Simulation summary

| formula | space group | case | method | remark | result |
|---|---|---|---|---|---|
| monoclinic AgAu₂Zn₂ | C2/m | 197Au Mössbauer parameters | r²SCAN | - | quadrupole splitting ΔEQ of Au -0.70 mm/s; electric field gradient Vzz at Au -6.19 ×10²¹ V/m²; ηQ(Au) 0.66 |
| monoclinic Bi₅CuS₈ | C2 | - | GW (G0W0 from HSE06) | - | calculated direct gap Eg^dir 0.83 eV |
| CaHfPt2 | P4/mmm | - | r²SCAN | - | electric field gradient Vzz at Hf 9.29 ×10²¹ V/m² |
| orthorhombic Sr₃Pd₂Au₂Sn₄ | Immm | - | r²SCAN | - | electric field gradient Vzz at Au 32.4 ×10²¹ V/m²; ηQ(Au) 0.37 |
| amorphous As16Sb16S53Se15 | - | - | r²SCAN with HSE06's shift | - | calculated Tauc bandgap Eg 1.889 eV; optical constant n at 1550 nm 2.544 |
| monoclinic Cu₂Au₂Ge | C2/m | - | r²SCAN | - | electric field gradient Vzz at Au -11.6 ×10²¹ V/m²; ηQ(Au) 0.53 |
| hexagonal AgCuGa₂O₄ | P6̄m2 | - | r²SCAN + spin-orbit coupling | The undoped crystal's own electrons and holes change the coefficient by 10 μV/K or more up to 10¹⁹ per cm³ at 600 K and up to 10²⁰ at 900 K, and the second set's often at heavier doping and lower temperature too. Those values, of which some even have their sign reversed, hang on the gap, and on giving electrons and holes the same relaxation time. r2SCAN usually makes a gap too narrow. HSE06 gives these bands a gap of 1.64 eV | intrinsic S at 300 K -695 μV K⁻¹ |
| ZrSe3 | P21/m | - | r²SCAN + spin-orbit coupling | The undoped crystal's own electrons and holes change the coefficient by 10 μV/K or more up to 10¹⁸ per cm³ at 600 K and up to 10¹⁹ at 900 K, and the second set's often at heavier doping and lower temperature too. Those values, of which some even have their sign reversed, hang on the gap, and on giving electrons and holes the same relaxation time. r2SCAN usually makes a gap too narrow. HSE06 gives these bands a gap of 0.93 eV | Seebeck coeff. (intrinsic, 3rd most conductive direction, 300 K) 32 μV K⁻¹ |
| triclinic SrWON₂ | P1 | carbon substituting for nitrogen (CN), 1a site at x = 1.0, y = 0.03, z = 0.5, in equilibrium with the competing phases the host would decompose into | r²SCAN with HSE06 band edges | - | formation energy E_f of the defect with charge +1 for a Fermi level at the top of the valence band 2.79 eV |
| cubic SiAs₄Se₈ | F4̄3m | selenium on the silicon site (SeSi) | HSE | - | (0/−2) thermodynamic transition level above the valence band edge 0.72 eV; (0/−2) thermodynamic transition level below the conduction band edge 0.31 eV |
| La2AgAu | Pmc21 | - | r²SCAN | - | electric field gradient Vzz at Au -18.6 ×10²¹ V/m²; ηQ(Au) 0.57; magnitude of e²qQ/h at the Au site 247 MHz; maximum gold nuclear quadrupole resonance (NQR) frequency 130 MHz |
| Hf2Cr3Ir | P63/mmc | - | r²SCAN | - | electric field gradient Vzz at Hf 4.16 ×10²¹ V/m²; ηQ(Hf) 0.43; magnitude of e²qQ/h at the Hf site 339 MHz; maximum hafnium nuclear quadrupole resonance (NQR) frequency 71.3 MHz |
| tetragonal FeAl₃ | P4₂/mnm | - | HSE06 + spin-orbit coupling | - | ratio of electrical conductivity to relaxation time at 300 K without doping 9e-06 ×10¹⁸ per Ω m s; ratio of electrical conductivity to relaxation time at 600 K without doping 0.013 ×10¹⁸ per Ω m s; ratio of electrical conductivity to relaxation time at 900 K without doping 0.20 ×10¹⁸ per Ω m s |
| monoclinic AgGa(SeO₄)₂ | C2/m | absolute temperature 300 K | r²SCAN | - | four-phonon share of heat-carrying phonon scattering in per cent 18; coherence contribution to lattice thermal conductivity in percent 24 |
| rhombohedral CsGa₇ | R3̄m | - | r²SCAN + spin-orbit coupling | The undoped crystal's own electrons and holes change the coefficient by 10 μV/K or more up to 10²⁰ per cm³ at 300 K, up to 10²⁰ at 600 K and up to 10²⁰ at 900 K, and the second set's often at heavier doping and lower temperature too. Those values, of which some even have their sign reversed, hang on the overlap, and on giving electrons and holes the same relaxation time. r2SCAN can close a real gap. HSE06 gives these bands no gap | Seebeck coefficient at zero doping and 300 K with 1/τ(E) ∝ DOS(E) 38 μV K⁻¹ |
| La3FeAu | C2/m | - | r²SCAN | - | electric field gradient Vzz at Au -22.5 ×10²¹ V/m²; ηQ(Au) 0.29; magnitude of e²qQ/h at the Au site 298 MHz; maximum gold nuclear quadrupole resonance (NQR) frequency 151 MHz |
| BaY2Si2O7F2 | P-1 | V on Y's site, site 2i at 0.17 0.2 0.62 | r²SCAN with HSE06 band edges | - | full width at half maximum of the emission band at 300 K for hole capture at charge -1 0.73 eV |
| tetragonal ScVCu₄Zn₂ | P4/mmm | - | r²SCAN | - | Néel temperature 406 K; mean-field transition temperature TMF 529 K; total magnon bandwidth W_mag 410 meV; spin-wave velocity vsw (maximum) 190 km s⁻¹; min. magnon speed 130 km s⁻¹ |
| rhombohedral YAuAl₄Si₂ | R3̄m | 197Au Mössbauer parameters | r²SCAN | - | quadrupole splitting ΔEQ of Au 0.81 mm/s; electric field gradient Vzz at Au 7.64 ×10²¹ V/m²; ηQ(Au) 0.00 |
| orthorhombic Cs₄AuI₃ | Cmmm | 197Au Mössbauer parameters | r²SCAN+rVV10 | - | quadrupole splitting ΔEQ of Au -0.07 mm/s; electric field gradient Vzz at Au -0.59 ×10²¹ V/m²; ηQ(Au) 0.85 |
| DyVO3 | P21/c | - | r²SCAN+U | - | elastic constant C11 337 GPa; elastic constant C12 118 GPa; elastic constant C13 141 GPa; elastic constant C22 301 GPa; elastic constant C23 168 GPa; elastic constant C33 346 GPa |
| monoclinic Ba₆IrSe₂I₃ | C2/m | - | r²SCAN+rVV10 | - | net spin moment 0.00 Bohr magnetons per atom |
| tetragonal K₄Cu₃PdF₁₂ | P4₂/mmc | - | r²SCAN+U | - | n(F 2p) per atom summed over filled states 5.7; barycentre of the filled part of the F 2p band referenced to the valence band edge Ev -4.15 eV |
| triclinic Li₃Co₂Fe₂O₈ | P1̄ | - | HSE | - | calculated band-gap energy 2.49 eV |